r²SCAN gives WMoC2 (Pmm2) a heat of formation of -0.2 eV per atom.
DFT-LDA predicts that ordered In1.5Ga0.5Se3 (No. 146) (remark: doubtful: it includes the strain energy of another functional's geometry) has a heat of formation of -0.4 eV per atom.
rVV10 predicts that GaPV2O8 (No. 12) (remark: doubtful: it includes the strain energy of another functional's geometry) has a heat of formation of -2.0 eV per atom.
PET-OMat-S (machine-learned potential) predicts that K2AgI2Br (Immm) has a heat of formation of -1.2 eV per atom.
HSE gives K2ZnGeCl6 (R3) a heat of formation of -1.5 eV per atom.
GGA-PBEsol gives the cadmium manganese selenide Cd2MnSe3 (No. 186) (remark: not the ground state) a heat of formation of -0.4 eV per atom.
HSE predicts that TaRe3 (P4/nmm) has a heat of formation of -0.1 eV per atom.
PET-OMat-S (machine-learned potential) gives the tantalum niobium tungsten carbide Ta2NbWC3 (No. 160) a heat of formation of -0.4 eV per atom.